non-crystalline InGaZnO4 formed by cooling at 270 kelvin per picosecond, Ga atom (neighbours O at 1.82, 1.86 and 1.91 Å; nearest metal Zn at 2.87 Å; 2.62 Å from the defect) with the most spin in its sphere at an O vacancy holding one H (charge 0; as H on metal; the missing O was bonded to 1 In, 1 Ga and 2 Zn; nearest metals Ga at 1.8 Å, Zn at 2.1 Å, In at 2.4 Å, Zn at 2.6 Å and Ga at 2.6 Å) by r2SCAN (remark: a learned potential made the glass; this form is never the stable one in HSE06) → net s spin on the atom (in its PAW sphere) 0.059 electrons, net p spin on the atom (in its PAW sphere) 0.086 electrons, net d spin on the atom (in its PAW sphere) 0.013 electrons
amorphous mixed oxide of indium, gallium and zinc in the atomic proportions 2:1:2, In atom (neighbours O at 2.07, 2.10, 2.14, 2.16 and 2.24 Å; nearest metal In at 3.28 Å; 3.49 Å from the defect) at an O vacancy (charge +1; the missing O was bonded to 2 In, 1 Ga and 1 Zn; nearest metals Zn at 1.9 Å, In at 2.2 Å, Ga at 2.4 Å, In at 2.6 Å and Zn at 3.1 Å) by LAK on r²SCAN geometries (remark: a learned potential made the glass; it may ionize in a larger cell; this form is never the stable one in HSE06) → net s spin on the atom (in its PAW sphere) 0.003 electrons, net p spin on the atom (in its PAW sphere) 0.000 electrons, net d spin on the atom (in its PAW sphere) 0.001 electrons
amorphous mixed oxide of indium, gallium and zinc in the atomic proportions 1:3:2, O atom (neighbours Ga at 1.83 Å (which has 4 O), Zn at 1.93 Å (4 O), Zn at 1.96 Å (4 O); 2.37 Å from the defect) at interstitial H (charge 0; as H on metal; nearest metals Zn at 1.8 Å, Ga at 1.9 Å, Ga at 2.8 Å, Ga at 2.8 Å and Zn at 3.1 Å) by LAK on r²SCAN geometries (remark: a learned potential made the glass; this form is never the stable one in HSE06) → net s spin on the atom (in its PAW sphere) 0.005 electrons, net p spin on the atom (in its PAW sphere) 0.203 electrons
In2O3 (amorphous), In atom (neighbours O at 2.05, 2.10, 2.16 and 2.27 Å; nearest metal In at 3.13 Å; 2.23 Å from the defect) with the most spin in its sphere at an O vacancy (charge +1; the missing O was bonded to 4 In; nearest metals In at 1.9 Å, In at 2.2 Å, In at 2.3 Å, In at 2.6 Å and In at 3.6 Å) by LAK on r²SCAN geometries (remark: a learned potential made the glass; it may ionize in a larger cell; this form is never the stable one in HSE06) → net s spin on the atom (in its PAW sphere) 0.077 electrons, net p spin on the atom (in its PAW sphere) 0.081 electrons, net d spin on the atom (in its PAW sphere) 0.002 electrons
amorphous Ga-Zn-O with Ga:Zn = 1:2, O atom (neighbours Ga at 1.84 Å (which has 4 O), Zn at 1.94 Å (4 O), Zn at 2.04 Å (4 O); 2.88 Å from the defect) at an O vacancy (charge +1; the missing O was bonded to 1 Ga and 2 Zn; nearest metals Ga at 1.7 Å, Zn at 2.0 Å, Zn at 2.3 Å, Ga at 3.2 Å and Ga at 3.5 Å) by HSE06 on r²SCAN geometries (remark: a learned potential made the glass; this form is never the stable one in HSE06) → net s spin on the atom (in its PAW sphere) 0.008 electrons, net p spin on the atom (in its PAW sphere) 0.043 electrons
amorphous mixed oxide of indium, gallium and zinc in the atomic proportions 2:1:1, In atom (neighbours O at 2.08, 2.11, 2.20, 2.20 and 2.32 Å; nearest metal Zn at 3.14 Å; 2.27 Å from the defect) at an O vacancy (charge +1; the missing O was bonded to 2 In and 2 Zn; nearest metals Zn at 2.2 Å, In at 2.2 Å, In at 2.3 Å, Zn at 2.5 Å and Zn at 3.5 Å) by HSE06 on r²SCAN geometries (remark: a learned potential made the glass; it may ionize in a larger cell; this form is never the stable one in HSE06) → net s spin on the atom (in its PAW sphere) 0.033 electrons, net p spin on the atom (in its PAW sphere) 0.021 electrons, net d spin on the atom (in its PAW sphere) 0.008 electrons
amorphous mixed oxide of indium, gallium and zinc in the atomic proportions 1:3:6, Zn atom (neighbours O at 1.85, 1.90 and 1.99 Å; nearest metal Zn at 2.95 Å; 2.43 Å from the defect) at an O vacancy (charge +1; the missing O was bonded to 1 In, 1 Ga and 1 Zn; nearest metals In at 2.1 Å, Ga at 2.2 Å, Zn at 2.4 Å, Zn at 3.2 Å and Ga at 3.2 Å) by LAK on r²SCAN geometries (remark: a learned potential made the glass; it may ionize in a larger cell; this form is never the stable one in HSE06) → net s spin on the atom (in its PAW sphere) 0.002 electrons, net p spin on the atom (in its PAW sphere) 0.005 electrons, net d spin on the atom (in its PAW sphere) 0.008 electrons
amorphous Ga-Zn-O with Ga:Zn = 1:1, Ga atom (neighbours O at 1.87, 1.91, 1.93, 2.06 and 2.11 Å; nearest metal Zn at 2.91 Å; 2.4 Å from the defect) at an O vacancy holding one H (charge 0; as H on metal; the missing O was bonded to 2 Ga and 2 Zn; nearest metals Zn at 1.9 Å, Zn at 2.0 Å, Ga at 2.4 Å, Ga at 2.4 Å and Zn at 3.1 Å) by HSE06 on r²SCAN geometries (remark: a learned potential made the glass; this form is never the stable one in HSE06) → net s spin on the atom (in its PAW sphere) 0.003 electrons, net p spin on the atom (in its PAW sphere) 0.005 electrons, net d spin on the atom (in its PAW sphere) 0.003 electrons
amorphous In-Ga-O with In:Ga = 1:5, Ga atom (neighbours O at 1.77, 1.83 and 1.93 Å; H at 1.75 Å; nearest metal Ga at 3.14 Å; 1.75 Å from the defect) with the most spin in its sphere at an O vacancy holding two H (charge +1; as H2; the missing O was bonded to 1 In and 2 Ga; nearest metals Ga at 1.9 Å, Ga at 2.2 Å, In at 2.4 Å, Ga at 3.3 Å and Ga at 3.6 Å) by LAK on r²SCAN geometries (remark: a learned potential made the glass; this form is never the stable one in HSE06) → net s spin on the atom (in its PAW sphere) 0.072 electrons, net p spin on the atom (in its PAW sphere) 0.102 electrons, net d spin on the atom (in its PAW sphere) 0.014 electrons
amorphous Ga-Zn-O with Ga:Zn = 2:1, Ga atom (neighbours O at 1.89, 1.91 and 1.93 Å; nearest metal Zn at 2.81 Å; 2.07 Å from the defect) with the most spin in its sphere at an O vacancy holding one H (charge 0; as H on metal; the missing O was bonded to 2 Ga and 1 Zn; nearest metals Ga at 1.7 Å, Ga at 2.1 Å, Zn at 2.2 Å, Ga at 3.1 Å and Ga at 3.3 Å) by r2SCAN (remark: a learned potential made the glass; it may ionize in a larger cell; this form is never the stable one in HSE06) → net s spin on the atom (in its PAW sphere) 0.165 electrons, net p spin on the atom (in its PAW sphere) 0.093 electrons, net d spin on the atom (in its PAW sphere) 0.005 electrons
amorphous In-Zn oxide (In:Zn = 1:3), In atom (neighbours O at 2.07, 2.11, 2.11, 2.14 and 2.44 Å; nearest metal Zn at 2.93 Å; 4.7 Å from the defect) at an O vacancy (charge +1; the missing O was bonded to 2 In and 1 Zn; nearest metals Zn at 1.8 Å, In at 2.2 Å, In at 2.3 Å, Zn at 3.2 Å and Zn at 3.3 Å) by r2SCAN (remark: a learned potential made the glass; it may ionize in a larger cell; this form is never the stable one in HSE06) → net s spin on the atom (in its PAW sphere) 0.006 electrons, net p spin on the atom (in its PAW sphere) 0.004 electrons, net d spin on the atom (in its PAW sphere) 0.000 electrons
amorphous mixed oxide of indium, gallium and zinc in the atomic proportions 1:1:2, H atom (neighbours Zn at 1.69 Å (which has 3 O), Zn at 1.74 Å (4 O), In at 2.42 Å (4 O); nearest O at 2.71 and 2.74 Å) at an O vacancy holding one H (charge 0; as H on metal; the missing O was bonded to 1 In and 3 Zn; nearest metals Zn at 1.7 Å, In at 1.9 Å, Zn at 2.1 Å, Zn at 2.6 Å and Zn at 3.5 Å) by LAK on r²SCAN geometries (remark: a learned potential made the glass; it may ionize in a larger cell; this form is never the stable one in HSE06) → net s spin on the atom (in its PAW sphere) 0.027 electrons
amorphous Ga-Zn-O with Ga:Zn = 1:5, Zn atom (neighbours O at 1.93, 1.95 and 1.96 Å; nearest metal Ga at 2.67 Å; 4.94 Å from the defect) at an O vacancy holding one H (charge 0; as H on metal; the missing O was bonded to 1 Ga and 2 Zn; nearest metals Zn at 1.8 Å, Zn at 2.1 Å, Zn at 2.7 Å, Zn at 2.8 Å and Ga at 2.8 Å) by LAK on r²SCAN geometries (remark: a learned potential made the glass; the structure isn't a minimum in HSE06; this form is never the stable one in HSE06) → net s spin on the atom (in its PAW sphere) 0.050 electrons, net p spin on the atom (in its PAW sphere) 0.056 electrons, net d spin on the atom (in its PAW sphere) 0.006 electrons
Ga2O3 (amorphous), O atom (neighbours Ga at 1.81 Å (which has 4 O), Ga at 1.85 Å (4 O), Ga at 2.01 Å (4 O); 2.73 Å from the defect) at an O vacancy (charge +1; the missing O was bonded to 3 Ga; nearest metals Ga at 1.7 Å, Ga at 1.9 Å, Ga at 2.5 Å, Ga at 3.0 Å and Ga at 3.5 Å) by HSE06 on r²SCAN geometries (remark: a learned potential made the glass; this form is never the stable one in HSE06) → net s spin on the atom (in its PAW sphere) 0.005 electrons, net p spin on the atom (in its PAW sphere) 0.051 electrons
amorphous mixed oxide of indium, gallium and zinc in the atomic proportions 1:2:1, O atom (neighbours Ga at 1.86 Å (which has 4 O), Zn at 1.89 Å (5 O), Ga at 1.92 Å (3 O), Zn at 2.41 Å (5 O); 2.72 Å from the defect) at an O vacancy (charge +1; the missing O was bonded to 2 Ga and 1 Zn; nearest metals Ga at 1.6 Å, Zn at 2.6 Å, Ga at 2.7 Å, Ga at 2.9 Å and Ga at 3.1 Å) by r2SCAN (remark: a learned potential made the glass; this form is never the stable one in HSE06) → net s spin on the atom (in its PAW sphere) 0.008 electrons, net p spin on the atom (in its PAW sphere) 0.053 electrons
amorphous In-Ga-O with In:Ga = 1:1, Ga atom (neighbours O at 1.84, 1.88, 1.88 and 1.90 Å; nearest metal Ga at 3.07 Å; 4.72 Å from the defect) at an O vacancy (charge +1; the missing O was bonded to 3 Ga; nearest metals Ga at 1.8 Å, Ga at 2.5 Å, Ga at 2.7 Å, In at 3.0 Å and Ga at 3.3 Å) by LAK on r²SCAN geometries (remark: a learned potential made the glass; it may ionize in a larger cell; this form is never the stable one in HSE06) → net s spin on the atom (in its PAW sphere) 0.008 electrons, net p spin on the atom (in its PAW sphere) 0.005 electrons, net d spin on the atom (in its PAW sphere) 0.001 electrons
amorphous Ga-Zn-O with Ga:Zn = 5:1, Ga atom (neighbours O at 1.82, 1.84, 1.84 and 1.85 Å; nearest metal Ga at 2.80 Å; 4.08 Å from the defect) at an O vacancy (charge +1; the missing O was bonded to 3 Ga and 1 Zn; nearest metals Ga at 1.6 Å, Zn at 2.2 Å, Ga at 2.5 Å, Ga at 2.5 Å and Ga at 3.2 Å) by r2SCAN (remark: a learned potential made the glass; this form is never the stable one in HSE06) → net s spin on the atom (in its PAW sphere) 0.008 electrons, net p spin on the atom (in its PAW sphere) 0.007 electrons, net d spin on the atom (in its PAW sphere) 0.000 electrons
amorphous mixed oxide of indium, gallium and zinc in the atomic proportions 3:1:2, O atom (neighbours Zn at 1.95 Å (which has 4 O), Ga at 2.14 Å (5 O), In at 2.19 Å (6 O), In at 2.24 Å (6 O); H at 2.24 Å; 2.24 Å from the defect) at interstitial H (charge 0; as H on metal; nearest metals Zn at 1.7 Å, In at 2.6 Å, In at 2.7 Å, Zn at 3.0 Å and Ga at 3.0 Å) by LAK on r²SCAN geometries (remark: a learned potential made the glass; the structure isn't a minimum in HSE06; this form is never the stable one in HSE06) → net s spin on the atom (in its PAW sphere) 0.005 electrons, net p spin on the atom (in its PAW sphere) 0.089 electrons
amorphous mixed oxide of indium, gallium and zinc in the atomic proportions 1:1:4, O atom (neighbours Zn at 1.90 Å (which has 3 O), Zn at 1.97 Å (4 O), Zn at 1.98 Å (4 O), Zn at 2.25 Å (5 O); 2.46 Å from the defect) at interstitial H (charge 0; as H on metal; nearest metals Zn at 1.7 Å, In at 2.0 Å, Zn at 2.7 Å, In at 2.8 Å and Zn at 3.2 Å) by LAK on r²SCAN geometries (remark: a learned potential made the glass; the structure isn't a minimum in HSE06; this form is never the stable one in HSE06) → net s spin on the atom (in its PAW sphere) 0.003 electrons, net p spin on the atom (in its PAW sphere) 0.110 electrons